DFT results

MoGeSi in C2/m / r2SCAN / electron-phonon coupling constant λ: 0.091 / electrons' mean free path at 300 K: 32.66 nm
MoB$_3$ in R-3m, #166, +0.8% biaxial strain in the (0001) plane / CHGNet 0.3.0 (machine-learned potential) / volume: 9.4 Å³ per atom
SrAl$_2$S$_4$ in I422, #97 / r2SCAN / volume: 23.6 Å³ per atom
Hf$_2$VRh$_9$ in P-3m1, #164 / SevenNet-0 (machine-learned potential) / bulk modulus: 224 GPa
Ge$_3$N$_4$ in P31c, #159, +1.2% biaxial strain in the (11-20) plane / HSEsol / calculated band gap: 3.65 eV
Sn$_2$S$_2$SeTe in P3m1, #156 / LDA (VWN) / density of states within about 0.2 eV of the Fermi level: 0.234 states/eV per atom
Fr2AsOCl4F in I4mm, -0.8% uniaxial strain along [001] / MN15-L / calculated smallest direct gap: 2.483 eV
InAl$_2$S$_3$ in C2/m, #12 / LDA / calculated band gap: 1.53 eV
KLiHgTe2 in I-4m2 / PBEsol / electron effective mass: 0.09 electron masses
Ir$_3$In$_2$Al in P4/mmm, #123, +3.6% biaxial strain in the (001) plane, other dimensions held / HSE06 (remark: without LO-TO splitting) / highest zone-center phonon: 332 cm⁻¹
ScNiAs in F-43m, #216, -1% biaxial strain in the (001) plane / LDA / energy relative to the unstrained cell: 2.746 meV/atom / mean in-plane stress, positive in tension: -2.753 GPa
TiZn2Sb in I-4m2, on the lattice of ZrZn2Sb / PBEsol / phonon-limited resistivity at 300 K: 34.9 μΩ cm
Pt$_2$Ag$_5$ in C2/m, #12 / r2SCAN / lowest optical phonon at the zone centre (negative if imaginary): 80.64 cm⁻¹
InGa$_3$AsBi$_3$ in Amm2, #38 / MACE-MPA-0 (machine-learned potential) / volume: 31.9 Å³ per atom
BeTe in F-43m / SCAN+rVV10 / volume: 22.3 Å³ per atom
NaLiSeO$_4$ in I-4, #82 / MACE-MPA-0 (machine-learned potential) / bulk modulus: 33 GPa
SnGe$_3$C$_2$ in P3m1, #156, -1.6% biaxial strain in the (0001) plane / r2SCAN / lattice constant a: 3.552 Å / lattice constant c: 9.086 Å / density: 6.032 g/cm³ / mean distance to the nearest neighbour: 2.040 Å / shortest distance from Sn to its first shell of neighbours: 2.191 Å / longest distance from Sn to its first shell of neighbours: 2.191 Å
Ba$_2$AlTaO$_6$ in P4/mmm, #123 / PBEsol / formation energy: -3.11 eV per atom
AlInSi$_2$S$_6$ in Cm, #8 / r2SCAN+D3(BJ) / shortest distance from In to its first shell of neighbours: 2.649 Å / longest distance from In to its first shell of neighbours: 2.900 Å
Sr4Sc4In3Ga in I4mm, +2% uniaxial strain along [110] / HISS / energy relative to the unstrained cell: 2.794 meV/atom / uniaxial stress, positive in tension: 1.417 GPa
SrCd$_2$Ga$_2$ in I4/mmm, #139 / PBEsol / volume: 22.7 Å³ per atom
HfReSe$_2$Te$_2$ in P-6m2, #187 / rVV10+SOC / density of states within about 0.2 eV of the Fermi level: 0.574 states/eV per atom
Mo3Rh2Pt in P3m1 / SevenNet-l3i5 (machine-learned potential) / lowest optical phonon at the zone centre (negative if imaginary): 42.01 cm⁻¹
In$_4$PSb$_3$ in R3m, #160, -4.5% biaxial strain in the (0001) plane / PET-OMAD-S (machine-learned potential) / volume: 30.3 Å³ per atom